Simulation summary

r2SCAN run on YRuO4 (P21/c) (remark: without LO-TO splitting) finished: highest zone-center phonon = 759 cm-1